C3 Ge1 Si3 Sn1 [Pm], Sb_Sn defect, substituted fraction x = 1/4 by vdW-DF-C09 (remark: doubtful: it includes the strain energy of another functional's geometry) -> substitution energy 1.35 eV
TaNi [P63/mmc], Ag substituting for Ni, 1 in 18 by r2SCAN+rVV10 -> substitution energy 1.85 eV
Ba1 Ir4 Si4 [I4/m], Sb_Si defect, substituted fraction x = 1/12 by PBEsol -> substitution energy 2.20 eV
Mg1 O10 V4 [Amm2], Ti_V defect (9-fold site), substituted fraction x = 1/12 by r2SCAN -> substitution energy -1.74 eV
Ca2 O7 Ru2 [I41/amd], Se_O defect (next to 4 Ca), substituted fraction x = 1/28 by HSE06 -> substitution energy 4.24 eV
Al4 Cu3 Pt2 [P2/m], Pd_Cu defect (next to 5 Al, 2 Cu and 3 Pt), substituted fraction x = 1/12 by MACE-MPA-0 (machine-learned potential) -> substitution energy -0.99 eV
O9 Te4 [R-3], Ir_Te defect (6-fold site), substituted fraction x = 1/16 by HSE06 (remark: doubtful: it includes the strain energy of another functional's geometry) -> substitution energy 2.45 eV
Ge2 La1 Mg1 Ru2 [P4mm], Ag_Ru defect, substituted fraction x = 1/8 by r2SCAN -> substitution energy 1.65 eV